Calculations on Na3Y3(BO3)4 (space group P63mc) with DFT (r2SCAN) yield an E_f of -2.99 eV/atom.